Calculated properties

DFT-r2SCAN gives GdAg2Zn3 [P6/mmm] an interband contribution to ε$_{2}$ at 0.5 eV of 104, an interband contribution to ε$_{2}$ at 0.75 eV of 52, an interband contribution to ε$_{2}$ at 1 eV of 26, an interband contribution to ε$_{2}$ at 1.25 eV of 18, an interband contribution to ε$_{2}$ at 1.5 eV of 19 and an interband contribution to ε$_{2}$ at 2 eV of 11.